DFT results

Task: estimate the DFT-HSE06 result for the H$_\text{i}$–Au$_\text{Si}$ complex in Si (most favourable atomic arrangement for each defect charge) (remark: the spin is unsure).
Answer: lowest principal value of the force dipole tensor at defect charge q = 0 (positive when it dilates the crystal) 0.7 eV, intermediate eigenvalue of the elastic dipole tensor in charge state 0 (positive for lattice expansion) 1.9 eV and maximum eigenvalue of the elastic dipole tensor P$_{ij}$ for q = 0 (positive = expansive) 9.6 eV

Task: estimate the DD-r2SCAN result for Ca on La's site next to F on O's site in rhombohedral LaAlO3 (space group R-3c) (in its lowest form at each charge) (remark: rough, as the host's stress is far from linear; depends on the cell's size; not checked against measurements).
Answer: lowest principal value of the force dipole tensor at defect charge q = 0 (positive when it dilates the crystal) -8.6 eV, intermediate eigenvalue of the elastic dipole tensor in charge state 0 (positive for lattice expansion) -7.2 eV and maximum eigenvalue of the elastic dipole tensor P$_{ij}$ for q = 0 (positive = expansive) 9.1 eV

Task: estimate the DFT-r2SCAN result for the V$_\text{O}$–Mg$_\text{Al}$ complex in θ-Al$_2$O$_3$ (most favourable atomic arrangement for each defect charge) (remark: not checked against measurements).
Answer: minimum eigenvalue of the elastic dipole tensor P(q = -1), electron chemical potential at the VBM (positive for a defect that expands the host) 1.1 eV, P$_2$ (principal elastic dipole components ordered P$_1$ ≤ P$_2$ ≤ P$_3$, positive = expansive), q = -1, E$_F$ = E$_{VBM}$ 4.1 eV and elastic dipole tensor, max. principal value (q = -1, E$_F$ at VBM, > 0 for expansion) 4.4 eV

Q: What does DD-r2SCAN give for the Ti$_\text{Hf}$–Sr$_\text{Hf}$ complex in ferroelectric orthorhombic HfO$_2$ (most favourable atomic arrangement for each defect charge) (remark: not checked against measurements)?
A: The minimum eigenvalue of the elastic dipole tensor P(q = -2), electron chemical potential at the VBM (positive for a defect that expands the host) is 11.3 eV, the P$_2$ (principal elastic dipole components ordered P$_1$ ≤ P$_2$ ≤ P$_3$, positive = expansive), q = -2, E$_F$ = E$_{VBM}$ is 14.4 eV and the elastic dipole tensor, max. principal value (q = -2, E$_F$ at VBM, > 0 for expansion) is 24.2 eV.

Q: What does DFT-HSE06 give for the Ti$_\text{Ga}$–Be$_\text{Ga}$ complex in monoclinic Ga$_2$O$_3$ (most favourable atomic arrangement for each defect charge) (remark: the supercell may bias an open shell's anisotropy; not checked against measurements)?
A: The minimum eigenvalue of the elastic dipole tensor P(q = +1), electron chemical potential at the VBM (positive for a defect that expands the host) is -7.7 eV, the P$_2$ (principal elastic dipole components ordered P$_1$ ≤ P$_2$ ≤ P$_3$, positive = expansive), q = +1, E$_F$ = E$_{VBM}$ is -7.3 eV and the elastic dipole tensor, max. principal value (q = +1, E$_F$ at VBM, > 0 for expansion) is -3.3 eV.

Q: What does DFT-HSE06 give for the V$_\text{Zn}$–In$_\text{Zn}$ complex in zinc oxide ZnO (most favourable atomic arrangement for each defect charge) (remark: not checked against measurements)?
A: The minimum eigenvalue of the elastic dipole tensor P(q = -1), electron chemical potential at the VBM (positive for a defect that expands the host) is 1.4 eV, the P$_2$ (principal elastic dipole components ordered P$_1$ ≤ P$_2$ ≤ P$_3$, positive = expansive), q = -1, E$_F$ = E$_{VBM}$ is 7.2 eV and the elastic dipole tensor, max. principal value (q = -1, E$_F$ at VBM, > 0 for expansion) is 7.3 eV.

Task: estimate the DD-r2SCAN result for the O$_\text{i}$–Hf$_\text{Si}$ complex in low quartz (SiO$_2$) (most favourable atomic arrangement for each defect charge) (remark: the supercell may bias an open shell's anisotropy; not checked against measurements).
Answer: minimum eigenvalue of the elastic dipole tensor P(q = -1), electron chemical potential at the VBM (positive for a defect that expands the host) 2.0 eV, P$_2$ (principal elastic dipole components ordered P$_1$ ≤ P$_2$ ≤ P$_3$, positive = expansive), q = -1, E$_F$ = E$_{VBM}$ 8.2 eV and elastic dipole tensor, max. principal value (q = -1, E$_F$ at VBM, > 0 for expansion) 11.7 eV

Task: estimate the DFT-r2SCAN result for N on O's site next to Y on Ge's site in alpha-quartz GeO2 (space group P3121) (in its lowest form at each charge) (remark: the supercell may bias an open shell's anisotropy; not checked against measurements).
Answer: lowest principal value of the force dipole tensor at defect charge q = 0 (positive when it dilates the crystal) -0.8 eV, intermediate eigenvalue of the elastic dipole tensor in charge state 0 (positive for lattice expansion) 3.7 eV and maximum eigenvalue of the elastic dipole tensor P$_{ij}$ for q = 0 (positive = expansive) 11.0 eV

Q: What does DD-r2SCAN give for the V$_\text{C}$–Si$_\text{C}$ complex in 4H-SiC (most favourable atomic arrangement for each defect charge) (remark: not checked against measurements)?
A: The lowest principal value of the force dipole tensor at defect charge q = 0 (positive when it dilates the crystal) is 8.5 eV, the intermediate eigenvalue of the elastic dipole tensor in charge state 0 (positive for lattice expansion) is 9.8 eV and the maximum eigenvalue of the elastic dipole tensor P$_{ij}$ for q = 0 (positive = expansive) is 38.0 eV.

Q: What does DD-r2SCAN give for the Si$_\text{Zr}$–N$_\text{O}$ complex in monoclinic ZrO$_2$ (space group P2$_1$/c) (most favourable atomic arrangement for each defect charge) (remark: not checked against measurements)?
A: The minimum eigenvalue of the elastic dipole tensor P(q = -1), electron chemical potential at the VBM (positive for a defect that expands the host) is -3.8 eV, the P$_2$ (principal elastic dipole components ordered P$_1$ ≤ P$_2$ ≤ P$_3$, positive = expansive), q = -1, E$_F$ = E$_{VBM}$ is 4.1 eV and the elastic dipole tensor, max. principal value (q = -1, E$_F$ at VBM, > 0 for expansion) is 10.7 eV.

Task: estimate the DFT-HSE06 result for Na$_\text{Ga}$ in gallium arsenide GaAs (most favourable atomic arrangement for each defect charge).
Answer: minimum eigenvalue of the elastic dipole tensor P(q = -1), electron chemical potential at the VBM (positive for a defect that expands the host) 4.4 eV, P$_2$ (principal elastic dipole components ordered P$_1$ ≤ P$_2$ ≤ P$_3$, positive = expansive), q = -1, E$_F$ = E$_{VBM}$ 6.8 eV and elastic dipole tensor, max. principal value (q = -1, E$_F$ at VBM, > 0 for expansion) 6.8 eV

Q: What does DFT-r2SCAN give for Te on As's site next to a vacancy of In in CuAu-I ordered InGaAs2 (space group P-4m2) (an ordered alloy, in its lowest form at each charge) (remark: the spin is unsure; not checked against measurements)?
A: The lowest principal value of the force dipole tensor at defect charge q = 0 (positive when it dilates the crystal) is -7.5 eV, the intermediate eigenvalue of the elastic dipole tensor in charge state 0 (positive for lattice expansion) is -6.4 eV and the maximum eigenvalue of the elastic dipole tensor P$_{ij}$ for q = 0 (positive = expansive) is -1.0 eV.

Task: estimate the DFT-HSE06 result for Sr on Hf's site next to Ta on Hf's site in HfZrO4 (space group Pc) (an ordered alloy, in its lowest form at each charge) (remark: the spin is unsure; the pair may not be bound; not checked against measurements).
Answer: minimum eigenvalue of the elastic dipole tensor P(q = -3), electron chemical potential at the VBM (positive for a defect that expands the host) 11.9 eV, P$_2$ (principal elastic dipole components ordered P$_1$ ≤ P$_2$ ≤ P$_3$, positive = expansive), q = -3, E$_F$ = E$_{VBM}$ 20.0 eV and elastic dipole tensor, max. principal value (q = -3, E$_F$ at VBM, > 0 for expansion) 32.6 eV

Task: estimate the DFT-HSE06 result for the V$_\text{As}$–Be$_\text{Al}$ complex in aluminum arsenide AlAs (most favourable atomic arrangement for each defect charge) (remark: not checked against measurements).
Answer: minimum eigenvalue of the elastic dipole tensor P(q = +2), electron chemical potential at the VBM (positive for a defect that expands the host) 3.0 eV, P$_2$ (principal elastic dipole components ordered P$_1$ ≤ P$_2$ ≤ P$_3$, positive = expansive), q = +2, E$_F$ = E$_{VBM}$ 3.0 eV and elastic dipole tensor, max. principal value (q = +2, E$_F$ at VBM, > 0 for expansion) 4.2 eV

Task: estimate the DD-r2SCAN result for the V$_\text{O}$–Ga$_\text{Mg}$ complex in magnesium oxide MgO (most favourable atomic arrangement for each defect charge) (remark: not checked against measurements).
Answer: minimum eigenvalue of the elastic dipole tensor P(q = +1), electron chemical potential at the VBM (positive for a defect that expands the host) -1.4 eV, P$_2$ (principal elastic dipole components ordered P$_1$ ≤ P$_2$ ≤ P$_3$, positive = expansive), q = +1, E$_F$ = E$_{VBM}$ 2.1 eV and elastic dipole tensor, max. principal value (q = +1, E$_F$ at VBM, > 0 for expansion) 2.1 eV

Q: What does DFT-HSE06 give for the Hf$_\text{Al}$–Ga$_\text{Al}$ complex in aluminum nitride AlN (most favourable atomic arrangement for each defect charge) (remark: not checked against measurements)?
A: The lowest principal value of the force dipole tensor at defect charge q = 0 (positive when it dilates the crystal) is 14.0 eV, the intermediate eigenvalue of the elastic dipole tensor in charge state 0 (positive for lattice expansion) is 15.4 eV and the maximum eigenvalue of the elastic dipole tensor P$_{ij}$ for q = 0 (positive = expansive) is 16.7 eV.